Calculated properties

Q: What does HSE06 on r2SCAN geometries give for an O atom (bonded to 2 In and 1 Ga; 3.27 Å from the defect) at interstitial H (charge -1; as H on metal; nearest metals In at 1.8 Å, Ga at 2.4 Å, In at 2.6 Å, In at 3.2 Å and Zn at 3.4 Å) in amorphous In-Ga-Zn oxide (In:Ga:Zn = 2:1:1) (remark: such values missed their lab check; a learned potential made the glass; usually not the lowest form at this charge; includes a lasting rearrangement of the glass)?
A: The NQCC C_Q for ¹⁷O is 5.84 MHz.

Q: What does HSE06 on r2SCAN geometries give for an O atom (bonded to 2 Ga and 1 Zn; 2.90 Å from the defect) at an O vacancy holding one H (charge -1; as H on metal; the missing O was bonded to 1 In, 1 Ga and 1 Zn; nearest metals Ga at 2.1 Å, Zn at 2.3 Å, Zn at 3.1 Å, In at 3.4 Å and Zn at 3.5 Å) in amorphous indium gallium zinc oxide with an atomic ratio of In:Ga:Zn = 1:3:6 (remark: such values missed their lab check; a learned potential made the glass; it may ionize in a larger cell; metals trap two of the electrons, and in HSE06 such forms are almost never as stable as charge +1)?
A: The NQCC C_Q for ¹⁷O is 4.58 MHz.

Q: What does LAK on r2SCAN geometries give for an O atom (bonded to 1 In and 2 Zn; to 1 In and 3 Zn without the defect; 1.88 Å from the defect) at interstitial H (charge +1; as a hydroxyl; nearest metals Zn at 2.4 Å, Zn at 2.5 Å, Zn at 2.6 Å, In at 2.7 Å and Zn at 2.9 Å) in non-crystalline InGaZnO$_{4}$ (remark: such values missed their lab check; a learned potential made the glass; includes a lasting rearrangement of the glass)?
A: The NQCC C_Q for ¹⁷O is 2.65 MHz.

Task: estimate the HSE06 on r2SCAN geometries result for an O atom (bonded to 2 In and 1 Zn at 1.90 to 2.21 Å) in amorphous In-Ga-Zn oxide (In:Ga:Zn = 1:1:2) (defect-free, quenched sample 1) (remark: such values missed their lab check; a learned potential made the glass).
Answer: NQCC C_Q for ¹⁷O 4.43 MHz

Task: estimate the r²SCAN result for an O atom (bonded to 1 Ga and 2 Zn; 3.33 Å from the defect) at interstitial H (charge -1; as H on metal; nearest metals In at 1.8 Å, Ga at 2.4 Å, Zn at 2.6 Å, Zn at 2.7 Å and Ga at 3.3 Å) in amorphous indium gallium zinc oxide with an atomic ratio of In:Ga:Zn = 1:1:4 (remark: such values missed their lab check; a learned potential made the glass; usually not the lowest form at this charge).
Answer: NQCC C_Q for ¹⁷O 5.42 MHz and EFG tensor asymmetry 0.52

Task: estimate the LAK on r2SCAN geometries result for an O atom (bonded to 1 In, 1 Ga and 2 Zn; 2.78 Å from the defect) at an O vacancy holding one H (charge -1; as H on metal; the missing O was bonded to 3 Ga; nearest metals Ga at 1.4 Å, Zn at 2.0 Å, Ga at 2.3 Å, Zn at 3.0 Å and Ga at 3.2 Å) in amorphous indium gallium zinc oxide with an atomic ratio of In:Ga:Zn = 1:2:1 (remark: such values missed their lab check; a learned potential made the glass; metals trap two of the electrons, and in HSE06 such forms are almost never as stable as charge +1).
Answer: NQCC C_Q for ¹⁷O -3.08 MHz

Task: estimate the r²SCAN result for an O atom (bonded to 1 In and 3 Zn at 1.92 to 2.35 Å) in a-In-Zn-O (cation ratio In:Zn = 1:1) (sample 2, generated by quenching, no defect introduced) (remark: such values missed their lab check; a learned potential made the glass).
Answer: NQCC C_Q for ¹⁷O 3.82 MHz and EFG tensor asymmetry 0.44

Task: estimate the LAK on r2SCAN geometries result for an O atom (bonded to 2 In, 1 Ga and 1 Zn at 1.86 to 2.20 Å) in amorphous In-Ga-Zn oxide (In:Ga:Zn = 2:1:2) (defect-free, quenched sample 2) (remark: such values missed their lab check; a learned potential made the glass).
Answer: NQCC C_Q for ¹⁷O -2.23 MHz

Task: estimate the LAK on r2SCAN geometries result for an O atom (bonded to 1 In and 3 Zn at 1.94 to 2.12 Å) in amorphous indium gallium zinc oxide with an atomic ratio of In:Ga:Zn = 3:1:1 (sample 3, generated by quenching, no defect introduced) (remark: such values missed their lab check; a learned potential made the glass).
Answer: NQCC C_Q for ¹⁷O 2.94 MHz

Q: What does HSE06 on r2SCAN geometries give for an O atom (bonded to 4 In; 3.99 Å from the defect) at an O vacancy holding two H (charge 0; as two H on metals; the missing O was bonded to 1 In and 2 Ga; nearest metals Ga at 1.9 Å, Ga at 2.0 Å, In at 2.3 Å, In at 3.2 Å and Ga at 3.2 Å) in a-In-Ga-O (cation ratio In:Ga = 3:1) (remark: such values missed their lab check; a learned potential made the glass)?
A: The NQCC C_Q for ¹⁷O is 1.90 MHz.

Task: estimate the LAK on r2SCAN geometries result for an O atom (bonded to 2 Ga and 1 Zn; 2.78 Å from the defect) at interstitial H (charge -1; as H on metal; nearest metals Zn at 1.6 Å, In at 2.1 Å, Ga at 2.4 Å, Ga at 3.1 Å and Ga at 3.2 Å) in amorphous indium gallium zinc oxide with an atomic ratio of In:Ga:Zn = 1:3:2 (remark: such values missed their lab check; a learned potential made the glass; usually not the lowest form at this charge; includes a lasting rearrangement of the glass).
Answer: NQCC C_Q for ¹⁷O 4.16 MHz

Q: What does r²SCAN give for an O atom (bonded to 3 In and 1 Zn at 2.01 to 2.34 Å) in amorphous In-Ga-Zn oxide (In:Ga:Zn = 3:1:2) (defect-free, quenched sample 7) (remark: such values missed their lab check; a learned potential made the glass)?
A: The NQCC C_Q for ¹⁷O is 4.30 MHz and the EFG tensor asymmetry is 0.39.

Task: estimate the r²SCAN result for an O atom (bonded to 4 In; 3.27 Å from the defect) at an O vacancy (charge 0; the missing O was bonded to 4 In; nearest metals In at 1.9 Å, In at 2.1 Å, In at 2.3 Å, In at 2.3 Å and In at 3.4 Å) in amorphous In-Ga-Zn oxide (In:Ga:Zn = 10:1:1) (remark: such values missed their lab check; a learned potential made the glass).
Answer: NQCC C_Q for ¹⁷O 1.76 MHz and EFG tensor asymmetry 0.63

Q: What does HSE06 on r2SCAN geometries give for an O atom (bonded to 3 In and 1 Zn; 3.52 Å from the defect) at interstitial H (charge -1; as H on metal; nearest metals Zn at 1.7 Å, In at 2.0 Å, In at 3.0 Å, Zn at 3.1 Å and In at 3.5 Å) in amorphous In-Ga-Zn oxide (In:Ga:Zn = 5:1:3) (remark: such values missed their lab check; a learned potential made the glass; usually not the lowest form at this charge)?
A: The NQCC C_Q for ¹⁷O is 0.63 MHz.

Q: What does LAK on r2SCAN geometries give for an O atom (bonded to 2 In and 2 Ga at 1.95 to 2.42 Å) in amorphous In-Ga-Zn oxide (In:Ga:Zn = 2:2:1) (defect-free, quenched sample 5) (remark: such values missed their lab check; a learned potential made the glass)?
A: The NQCC C_Q for ¹⁷O is -1.90 MHz.

Task: estimate the r²SCAN result for an O atom (bonded to 2 Ga and 1 Zn; 3.09 Å from the defect) at an O vacancy holding one H (charge +1; as H on metal; the missing O was bonded to 3 Ga; nearest metals Ga at 1.8 Å, Ga at 2.0 Å, Ga at 2.0 Å, Zn at 3.2 Å and Ga at 3.4 Å) in a-Ga-Zn-O (cation ratio Ga:Zn = 5:1) (remark: such values missed their lab check; a learned potential made the glass; includes a lasting rearrangement of the glass).
Answer: NQCC C_Q for ¹⁷O 5.12 MHz and EFG tensor asymmetry 0.28

Task: estimate the LAK on r2SCAN geometries result for an O atom (bonded to 2 In and 2 Ga; to 1 In and 2 Ga without the defect; 3.97 Å from the defect) at an O vacancy (charge +2; the missing O was bonded to 1 In, 2 Ga and 1 Zn; nearest metals In at 2.2 Å, Ga at 2.2 Å, Ga at 2.4 Å, Zn at 3.1 Å and Ga at 3.2 Å) in amorphous indium gallium zinc oxide with an atomic ratio of In:Ga:Zn = 4:2:3 (remark: such values missed their lab check; a learned potential made the glass; the structure isn't a minimum in HSE06).
Answer: NQCC C_Q for ¹⁷O 3.56 MHz

Task: estimate the HSE06 on r2SCAN geometries result for an O atom (bonded to 2 Ga and 2 Zn; 3.50 Å from the defect) at an O vacancy (charge +2; the missing O was bonded to 3 Ga; nearest metals Ga at 2.4 Å, Ga at 2.5 Å, Ga at 2.6 Å, Ga at 2.8 Å and Zn at 3.0 Å) in amorphous Ga-Zn oxide (Ga:Zn = 2:1) (remark: such values missed their lab check; a learned potential made the glass; includes a lasting rearrangement of the glass).
Answer: NQCC C_Q for ¹⁷O -3.25 MHz